Relaxed structures from a DFT study of a free-standing 1.34 nm thick (0001) film of Re (P63/mmc); 6 atomic layers

They can include metastable forms, forms that only their symmetry keeps from distorting, and reference structures, such as a clean host or a free molecule. Many lattices were held, and may come from another functional.

A film (6 Re atoms), relaxed in PBEsol:
6
Lattice="2.7583 0 0 1.3791 2.3887 0 0 0 26.2" pbc="T T F"
Re 2.758 1.592 7.648
Re 1.379 0.796 9.723
Re 2.758 1.592 12.031
Re 1.379 0.796 14.169
Re 2.758 1.592 16.477
Re 1.379 0.796 18.552

A film (6 Re atoms), relaxed in r2SCAN:
6
Lattice="2.7583 0 0 1.3791 2.3887 0 0 0 26.2" pbc="T T F"
Re 2.758 1.592 7.618
Re 1.379 0.796 9.698
Re 2.758 1.592 12.029
Re 1.379 0.796 14.171
Re 2.758 1.592 16.502
Re 1.379 0.796 18.582
